Computed values

Formula	Space group	System	Functional	Remark	Result
reaction Ni(iPr-amd)2* → Ni(iPr-amd)* + iPr-amd* on Ni/Si-terminated NiSi(111) precovered with 2.6 H per nm²	-	1.54 nm² cell, iPr-amd: N,N'-diisopropylacetamidinate	optB88-vdW//rev-vdW-DF2	the same calculation in rev-vdW-DF2 missed its lab check on clean surfaces' barriers; the layer rearranges into a higher form than its reference, and a lower one may exist; the clean surface was searched harder than the layer; it binds differently on the clean surface; the clean surface's value is doubtful	energy of the transition state less that on the clean surface, both relative to the gas -0.65 eV
monoclinic hafnium oxide	-	Ca replacing Hf (CaHf), charge -1, spin 1/2, about C1 symmetry, nucleus: Ca with 7 O at 2.20 to 2.41 Å, part of the defect, 2.28 Å from the atom with the most spin	r2SCAN on HSE06 geometries	this charge is never the stable one	quadrupole coupling eQVzz/h of ⁴³Ca -1.60 MHz; net spin on the atom (in its Voronoi cell) -0.003 electrons
TaCl₅ on θ-TaN(0001), clean Ta-terminated slab	-	molecular adsorption, coverage 1.12 nm⁻²	r2SCAN+rVV10	partly dissociated, with a bond stretched by over 18%; the surface is metastable, as it has a lower form; at best metastable, as a reacted form is lower in r2SCAN+rVV10	shortest bond from adsorbate Ta to surface Ta 2.74 Å; shortest bond from adsorbate Cl to surface Ta 2.55 Å; largest change in Ta-Cl bond length on adsorption 0.520 Å
rock salt Al0.75Sc0.25N with Ca on 8.33% of the cation sites and Ti on 8.33% of the cation sites	-	stress-free, one quasi-random Al28Sc12Ti4Ca4N48 cell	r2SCAN+rVV10	this method missed its lab check	energy relative to the wurtzite phase 109.4 meV per formula unit
monoclinic ZrO2	P21/c	N on O's site next to Ta on Zr's site, charge +1, spin 1/2, on the O site with 3 Zr at a mean 2.09 Å, about C1 symmetry, nucleus: O with 1 Ta at 2.20 Å and 3 Zr at 2.20 to 2.30 Å, 2.84 Å from the atom with the most spin	r2SCAN on HSE06 geometries	this charge is never the stable one; in a test radical the isotropic part was over 25% off the all-electron value	isotropic ¹⁷O hyperfine coupling a -9.50 MHz; axial ¹⁷O hyperfine coupling b (A∥ = a + 2b) -4.22 MHz
single Ni impurity atom in glassy SiO₂ with 1 OH group to 6 Si	-	charge state q = +2, lowest-energy site per supercell, averaged over supercells	r2SCAN	the glass is a bond-switching model	Bader charge of Ni 1.41 e; net spin moment 2 μB
MoCl₅ adsorbate on the clean (0001) surface of titanium	-	coverage 0.84 per nm², reacted: split into MoCl2 (on Ti) and 3 × Cl (on Ti), 3 Mo-Cl bonds opened	vdW-DF2	the same calculation in r2SCAN+rVV10 missed its lab check; other products may be lower	reactive adsorption energy from the gas (negative if exothermic) -10.41 eV
amorphous multicomponent oxide with In, Ga and Zn cations in a mole ratio of 3:2:1	-	O atom (bonded to 3 In; 3.09 Å from the defect) at an O vacancy holding two H (charge +2; as one H on metal and a hydroxyl; the missing O was bonded to 3 In and 1 Ga; nearest metals In at 2.1 Å, In at 2.2 Å, Ga at 2.4 Å, In at 2.4 Å and Ga at 3.7 Å)	HSE06 on r2SCAN geometries	such values missed their lab check; a learned potential made the glass	quadrupole coupling C_Q of ¹⁷O 5.60 MHz
Cl diffusing along the Σ7 (321) grain boundary with symmetric tilt about [-111] in face-centred cubic Cu	-	-	RPBE	the same calculation in r2SCAN missed its lab check	migration barrier of the pair of substitutional Cl and a vacancy on Cu sites (along [-111]) 0.87 eV; migration barrier of the pair of substitutional Cl and a vacancy on Cu sites (along [1-45]) 0.87 eV
gas-phase oxidative addition Mo(CH2CHCH2)Cp(CO) + HI → MoH(CH2CHCH2)CpI(CO)	-	-	ωB97M-V//ωB97X-D3(BJ)	this method missed its lab check on transition metals' reaction enthalpies; the path may end in a higher isomer of the product	reaction enthalpy at 298 K -153.4 kJ/mol; Gibbs energy of reaction at 100 °C and 1 bar -93.9 kJ/mol; Gibbs energy of reaction at 200 °C and 1 bar -77.6 kJ/mol; Gibbs energy of reaction at 300 °C and 1 bar -61.3 kJ/mol; Gibbs energy of reaction at 400 °C and 1 bar -45.0 kJ/mol
interstitial H near the Si₃N₄/GaN interfaces on both polar faces	-	in the amorphous Si₃N₄ layer adjoining the N face of GaN, (000-1), 4.7 Å away from interface 2, the +1 charge state binding to 1 N, the -1 state to 1 Si	r2SCAN	one site in one model; shallow levels aren't counted	stable charge across the gap of GaN 1 e
GaN (gallium nitride)	P6₃mc	Be replacing Ga at a mixed edge–screw threading dislocation with an a+c Burgers vector, b = 1/3⟨11-23⟩, line direction [0001], slip plane (1-100), lowest-energy core found, one defect every 10.4 Å along the line	dielectric-dependent r2SCAN hybrid on r2SCAN geometries	the same calculation in r2SCAN missed its lab check in Si; may not be converged with the cell's size	binding energy to the dislocation (positive if they attract, charge -1) 1.73 eV